Simulation summary

At the hybrid DFT (HSE06) level, Sr7Mg5Si8O28 (P1) shows a calculated band gap of 6.07 eV.

According to DFT (r2SCAN), MgSi16O32 (P2/m) has a self-trapped electron level depth of 0.81 eV, a self-trapping energy of the electron polaron of 0.19 eV and an energy level below the CBM of an electron self-trapped on Mg of 0.81 eV.